{"compound": "clean Ru(0001) compared with amorphous SiO₂ with an OH density of 4.1 nm⁻²", "system": "initial uptake of tricarbonyl(trimethylenemethane)ruthenium after the inhibitor 1-hexyne (100 Pa; a full layer wherever it stays), partial pressure of the precursor: 10 Pa", "method": "transition-state theory on optB88-vdW//r2SCAN+rVV10 (no better than guessing on published processes)", "remark": "r2SCAN+rVV10 missed its lab check on sticking probabilities; first steps on ideal surfaces, not a film's selectivity; one patch of a glass that a learned potential made; the reference surface relaxed to a lower form; the slab has a lower form; this approach missed its lab check on selectivity; uptake on Ru(0001) may be too low", "log10 of the ratio of the uptake rate on Ru(0001) to that on SiO₂ at 150 °C": -88.0}